Calculations on nickel titanate (0001) [R-3] on a magnesium titanate (0001) [R-3] substrate with r²SCAN+rVV10 yield a work of separation of 2.74 J/m², a shortest distance across of 2.11 Å and an interface dipole of 0.853 eV.

With r²SCAN+rVV10, we obtain for ScAlN2(010) [Pmc2_1] [wurtzite (10-10)] on a tungsten diselenide (0001) [P6_3/mmc] substrate, fit 2 a work of separation of 0.693 J/m², a shortest distance across of 2.86 Å and an interface dipole of -0.522 eV.

With r²SCAN+rVV10, we obtain for yttrium monosilicide (001) [Cmcm] on a V2GaC(0001) [P6_3/mmc] substrate, fit 3 a work of separation of 2.98 J/m², a shortest distance across of 2.47 Å and a contact potential of -1.67 eV.

Calculations on P63/mmc Ti3Al(0001) on Fddd TiSi2(010) with r²SCAN+rVV10 yield a work of separation of 4.07 J/m², a shortest distance across of 2.49 Å and a contact potential of 0.0442 eV.